[r²SCAN+rVV10] (benzene)(1,3-cyclohexadiene)ruthenium adsorbed on Ru(0001), with a quarter layer of O in hcp hollows (2×2), coverage 0.99 × 10¹⁴ cm⁻², molecular state (remark: partly dissociated, with a bond stretched by over 18%; at best metastable, as a reacted form is lower in r2SCAN+rVV10): nearest adsorbate Ru–surface Ru bond distance = 2.56 Å, closest bonding distance of adsorbate Ru to surface O = 2.38 Å, largest Δd(Ru-C) on adsorption = 2.768 Å, largest Δd(C-H) on adsorption = 0.094 Å, maximum change in C–C bond length upon adsorption = -0.031 Å